Q: What does ωB97M-V/C-PCM//B3LYP-D4 give for the rupture by HF in an aqueous medium of the silicon-silicon bond in the SiH₂(OH)-Si(GeH₃)₃ cluster used to model SiGe (explicit solvation by 3 further H2O, 1 mol dm⁻³ etchant, by an associative mechanism) (remark: this method missed its lab check; the change with temperature is unreliable)?
A: The lg(k/s⁻¹) per bond from Eyring theory at 80 °C and c(etchant) = 1 mol/L is 0.5.

Q: What does ωB97M-V//r2SCAN+rVV10 give for the etch step CH3Cl(g) → CH3 (on 1 O) + Cl (on 1 Hf) (CH3Cl breaking its C-Cl bond) on adsorbate-free amorphous HfO₂ (1.19 nm² surface cell) (remark: not checked against measurements; one patch of a glass that a learned potential made)?
A: The reaction barrier with respect to the adsorbed reactant is 1.52 eV, the transition-state energy relative to the separated reactants is 0.45 eV and the E_b,rev is 2.31 eV.

Q: What does DD-PBE0 give for N-doped amorphous In-Ga-O (one N_O, In:Ga = 1:5) (on a threefold-coordinated O site with Ga (1.87, 1.94 Å) and In (2.16 Å) neighbors in the pristine host) (remark: a learned potential made the glass; not checked against measurements, and a related check on crystals missed; a single hole may be bound too weakly; one site in one model; includes a lasting rearrangement of the glass)?
A: The (0/+) donor level below the conduction band is 1.72 eV and the (0/+) donor level above the valence band is 2.60 eV.

Q: What does r2SCAN+rVV10//rev-vdW-DF2 give for the (310) surface plane of cobalt monosilicide in P2₁3 (outer planes as cut: Co/Si/Si/Co at depths of 0.0/0.1/0.3/0.5 Å) (remark: not checked against measurements)?
A: The γ_surf is 2.43 J m⁻².

Task: estimate the r2SCAN+rVV10 result for one Xe atom in low-k organosilicate glass (SiCOH) with a 2:3 CH3:Si ratio (Si₂₇C₁₈O₄₅H₅₄ supercell) (site of lowest insertion energy in one supercell, nearest atom of the unperturbed glass 2.63 Å from its center, tightest contact Xe–H 2.97 Å, thermal motion neglected) (remark: the glass is a bond-switching model).
Answer: rigid-host harmonic ω_max of the guest 70 1/cm, 2nd highest harmonic vibrational wavenumber of the guest in the rigid glass 50 1/cm and 3rd highest guest harmonic frequency in the frozen-host approximation 40 1/cm

Q: What does vdW-DF2 give for SiCl₄ on the bare nickel (100) surface (1.04 intact molecules per nm²) (remark: the same calculation in r2SCAN+rVV10 missed its lab check; at best metastable, as a reacted form is lower in r2SCAN+rVV10)?
A: The energy of adsorption, negative when adsorption is favorable is -0.40 eV.

Q: What does rev-vdW-DF2 give for SiCl₂F₂* dissociation to SiClF₂* + Cl* on Ni-terminated δ-Ni₂Si(100) (cell axes ordered b < a < c) (remark: this method missed its lab check)?
A: The forward activation barrier from the adsorbed reactant is 0.27 eV and the apparent activation barrier, referenced to the gas-phase reactant is -0.48 eV.

Task: estimate the r2SCAN-D4//ωB97X-D3(BJ) result for the gas-phase dissociative electron attachment e⁻ + SnCpCl3 → SnCl3 + Cp⁻ (remark: not checked against measurements).
Answer: thermochemical reaction threshold ΔE(0 K) 0.29 eV

Task: estimate the r²SCAN result for off-center O on the Pt site in platinum silicide in Pnma (remark: not checked against measurements; the crystal distorts easily, so it may depend on the cell).
Answer: defect formation energy relative to the lowest-energy O site at the Pt-rich limit where a native defect becomes spontaneous 0.00 eV, defect formation energy relative to the lowest-energy O site at the Si-rich limit where a native defect becomes spontaneous 0.00 eV and defect formation energy relative to the lowest-energy O site, with chemical potentials halfway between their extremes 0.00 eV

Q: What does LAK on r2SCAN geometries give for an H atom (neighbours Zn at 1.67 Å (which has 3 O), Zn at 2.05 Å (4 O), In at 2.15 Å (5 O); nearest O at 2.60 and 2.61 Å) at an O vacancy holding one H (charge 0; as H on metal; the missing O was bonded to 1 In, 1 Ga and 2 Zn; nearest metals Zn at 1.7 Å, Zn at 1.9 Å, Ga at 2.2 Å, In at 2.4 Å and Ga at 3.5 Å) in a-In–Ga–Zn–O with cation ratio In:Ga:Zn = 1:4:1 (remark: a learned potential made the glass; this form is never the stable one in HSE06)?
A: The s-orbital spin population in the atom's PAW sphere is 0.001 electrons.

Task: estimate the transition-state theory on r2SCAN+rVV10 result for bis(cyclopentadienyl)ruthenium adsorbed on SiC (4H polytype, (0001) surface, one H bound to each top Si) (0.98 nm² supercell, gas pressure 10 Pa) (remark: not checked against measurements; on the hexagonally stacked one of this polytype's two terraces).
Answer: log10 of the equilibrium fractional coverage by the intact molecule at 250 °C, ignoring reactions -9.1

Q: What does PBEsol ΔSCF on HSE06 geometries give for a Ge atom (bonded to 1 H at 1.53 Å and 3 Ge at 2.40 to 2.43 Å; 2.3 Å into the Ge from the interface) in a stack of GeO2 on Ge(001) (model 2) (remark: atoms' shifts narrowly missed their lab check; one small model of the interface)?
A: The Ge 2p core-level shift with respect to the mean binding energy in the germanium interior is -0.15 eV, the Ge 2p binding energy shift without final-state screening, measured from the average line inside the germanium is -0.31 eV and the screening contribution to the Ge 2p binding energy shift relative to the average in the interior of the Ge layer is 0.16 eV.